A substitutional germanium impurity at the silicon site (next to 6 Sc and 3 Zr) in ScSiZr [#157] (1/18 substitution) was studied in r2SCAN, where its cell parameter a equals 7.362 Å, its lattice constant c equals 3.769 Å, its mean distance between the dopant and its 9 nearest neighbours equals 2.796 Å and its relative change in volume per atom equals 0.099 %.
The (10-10) surface of YZr2N3 [P-3m1] (14.2 Å film) was studied in r2SCAN, where its vacuum work function equals 3.9 eV.
Within optB86b-vdW, a substitutional tin impurity at the antimony site (site 5 of 5) in AlGa5PSb5 [#1] (1/10 substitution) (remark: doubtful: it includes the strain energy of another functional's geometry) is found to have an energy of substitution of 0.7 eV.
Within AM05, the In2LaYZn2(11-20) surface [#164] (film thickness 9.3 Å) (remark: doubtful: it includes the strain energy of another functional's geometry) is found to have a surface formation energy of 1.3 J m-2.
the orthorhombic silver indium selenide(100) surface (film thickness 3.7 Å) was studied in r2SCAN, where its surface formation energy equals 0.3 J m-2.
Within LDA, the (10-10) surface of Ti5Si [R32] (5.7 Å film) is found to have a vacuum work function of 3.4 eV.
A substitutional antimony impurity at the tellurium site in BiBrCa4Te2 [#139] (1/10 substitution) was studied in r2SCAN, where its cell parameter a equals 6.345 Å, its lattice constant c equals 12.81 Å, its mean distance between the dopant and its 6 nearest neighbours equals 3.129 Å and its relative change in volume per atom equals -0.204 %.
A substitutional gold impurity at the magnesium site in F6MgMnRb2 [#225] (1/4 substitution) was studied in r2SCAN+rVV10, where its energy of substitution equals 8.9 eV.
TaVCdBr6 [Cm] was studied in rev-vdW-DF2, where its magnetization M equals 0.0 Bohr magnetons per atom.
inverse perovskite InNSc3 was studied in SG4, where its electronic DOS in a window of about ±0.4 eV centered on the Fermi energy equals 0.460 states/eV per atom.
Within r2SCAN+SOC, a neutral vacant titanium site (14-fold site) in Ge2IrTi6 [#189] (27-atom host supercell, chemical potentials taken from the elemental phases) is found to have a ΔEf of 2.5 eV.
MnNi4Si6 [#121] was studied in r2SCAN+rVV10 (remark: doubtful: it includes the strain energy of another functional's geometry), where its ΔEf equals -0.2 eV per atom.